Computed values

the reaction CH3CHNCH3* → CH3CNCH3* + H* on Al/Ni-terminated NiAl(110) was studied in RPBE//rev-vdW-DF2 (remark: not checked against measurements), where its ΔE$_{rxn}$ (species adsorbed separately) equals 0.37 eV.
Within PBEsol on r2SCAN geometries, interstitial Cu in amorphous Ti$_{47}$N$_{33}$O$_{20}$ (relaxation started from the biggest holes in the network, averaged over sites) (remark: not checked against measurements; a learned potential made the glass; the glass settled further at some sites) is found to have a formation energy in the Cu-rich limit (bulk Cu reference) of 1.41 eV.